Formula; System; Method; Remark; ¹⁷O quadrupolar coupling constant C_Q [MHz]
non-crystalline InGaZnO₄; "O atom (bonded to 1 Ga and 2 Zn; 2.82 Å from the defect) at an O vacancy (charge 0; the missing O was bonded to 1 In, 1 Ga and 1 Zn; nearest metals In at 1.4 Å, Ga at 1.6 Å, Zn at 2.3 Å, Zn at 2.8 Å and Zn at 3.0 Å)"; HSE06 on r2SCAN geometries; "such values missed their lab check; a learned potential made the glass"; 3.08